Simulation summary

* BaAl₂ (#227), r2SCAN-relaxed structure: r2SCAN+SOC product ρλ of resistivity and mean free path (constant mean free path) 15.0 ×10⁻¹⁶ Ω m²
* CaRh2P2 (I4/mmm), r2SCAN structure: LAK product ρλ of resistivity and mean free path (constant mean free path, along a) 28.0 ×10⁻¹⁶ Ω m², product ρλ of resistivity and mean free path (constant mean free path, along c) 12.4 ×10⁻¹⁶ Ω m², product ρλ of resistivity and mean free path (constant mean free path, from the conductivity's mean over directions) 19.7 ×10⁻¹⁶ Ω m²
* NaPt₃B (#191), r2SCAN-relaxed structure: LAK product ρλ of resistivity and mean free path (constant mean free path, along a) 13.8 ×10⁻¹⁶ Ω m², product ρλ of resistivity and mean free path (constant mean free path, along c) 12.8 ×10⁻¹⁶ Ω m², product ρλ of resistivity and mean free path (constant mean free path, from the conductivity's mean over directions) 13.5 ×10⁻¹⁶ Ω m²
* AlB2-type ScB₂: RPBE (remark: not checked against measurements) product ρλ of resistivity and mean free path (constant mean free path, along a) 9.68 ×10⁻¹⁶ Ω m², product ρλ of resistivity and mean free path (constant mean free path, along c) 11.5 ×10⁻¹⁶ Ω m², product ρλ of resistivity and mean free path (constant mean free path, averaged over directions) 10.2 ×10⁻¹⁶ Ω m²
* La₅Ru₂ (#15), crystal structure from r²SCAN, cell edges b, c, a in order of increasing length: r2SCAN+SOC product ρλ of resistivity and mean free path (constant mean free path, from the conductivity's mean over directions) 31.2 ×10⁻¹⁶ Ω m²
* tetragonal Pt₂Si, r2SCAN-relaxed structure: r2SCAN+SOC product ρλ of resistivity and mean free path (constant mean free path, along a) 17.8 ×10⁻¹⁶ Ω m², product ρλ of resistivity and mean free path (constant mean free path, along c) 6.74 ×10⁻¹⁶ Ω m², product ρλ of resistivity and mean free path (constant mean free path, from the conductivity's mean over directions) 11.5 ×10⁻¹⁶ Ω m²
* LaRu₃B₂ (#191), r2SCAN-relaxed structure: DFT-HSE06 product ρλ of resistivity and mean free path (constant mean free path, along a) 12.2 ×10⁻¹⁶ Ω m², product ρλ of resistivity and mean free path (constant mean free path, along c) 8.33 ×10⁻¹⁶ Ω m², product ρλ of resistivity and mean free path (constant mean free path, from the conductivity's mean over directions) 10.6 ×10⁻¹⁶ Ω m²
* SrRh₂Ge₂ (#139), r2SCAN-relaxed structure: DFT-PBEsol product ρλ of resistivity and mean free path (constant mean free path, along a) 23.9 ×10⁻¹⁶ Ω m², product ρλ of resistivity and mean free path (constant mean free path, along c) 16.3 ×10⁻¹⁶ Ω m², product ρλ of resistivity and mean free path (constant mean free path, from the conductivity's mean over directions) 20.7 ×10⁻¹⁶ Ω m²
* Ag2ScAl (Fm-3m), r2SCAN structure: LAK product ρλ of resistivity and mean free path (constant mean free path) 15.2 ×10⁻¹⁶ Ω m²
* Li₃In₂ (#166), r2SCAN-relaxed structure: LAK product ρλ of resistivity and mean free path (constant mean free path, along a) 15.6 ×10⁻¹⁶ Ω m², product ρλ of resistivity and mean free path (constant mean free path, along c) 21.7 ×10⁻¹⁶ Ω m², product ρλ of resistivity and mean free path (constant mean free path, from the conductivity's mean over directions) 17.2 ×10⁻¹⁶ Ω m²
* theta-CuGa₂, r2SCAN-relaxed structure: DFT-HSE06 product ρλ of resistivity and mean free path (constant mean free path, along a) 8.95 ×10⁻¹⁶ Ω m², product ρλ of resistivity and mean free path (constant mean free path, along c) 13.4 ×10⁻¹⁶ Ω m², product ρλ of resistivity and mean free path (constant mean free path, from the conductivity's mean over directions) 10.1 ×10⁻¹⁶ Ω m²
* CaPdSn (#62), r2SCAN-relaxed structure, b < a < c: LAK product ρλ of resistivity and mean free path (constant mean free path, along a) 29.0 ×10⁻¹⁶ Ω m², product ρλ of resistivity and mean free path (constant mean free path, along b) 17.3 ×10⁻¹⁶ Ω m², product ρλ of resistivity and mean free path (constant mean free path, along c) 17.6 ×10⁻¹⁶ Ω m², product ρλ of resistivity and mean free path (constant mean free path, from the conductivity's mean over directions) 20.2 ×10⁻¹⁶ Ω m²